DFT results

compound & case & functional & remark & result \\
\hline
2H-WSe2 (P63/mmc) substitutionally doped with ruthenium to 6.7×10²⁰ cm⁻³ (4.17% of the tungsten sites) & bulk vdW solid, neutral dopant array, undoped-host lattice parameters from r2SCAN+rVV10, site point group mm2, SOC off & TASK on r²SCAN+rVV10 geometries & not checked against measurements; another form is close in energy, and other methods may prefer it & doping shift of the fourth-lowest component of the split conduction band edge 0.069 eV; relative spectral weight of the fourth-lowest level of the split CB edge 14 %; shift on doping of the fifth-lowest level into which the conduction band edge splits 0.262 eV; spectral weight of the fifth-lowest level into which the conduction band edge splits 11 % \\
crystalline GaAlAs2 (P-4m2) with 3.4×10²⁰ cm⁻³ of C impurities at 3.12% Ga-site occupancy & ordered alloy, periodically repeated neutral dopants, lattice constants fixed at the undoped r2SCAN values, no SOC & TASK on r²SCAN geometries & not checked against measurements; the conduction band edge is ill-defined & shift on doping of the fourth-lowest level into which the conduction band edge splits (majority spin) 0.380 eV; spectral weight of the fourth-lowest level into which the conduction band edge splits (majority spin) 10 % \\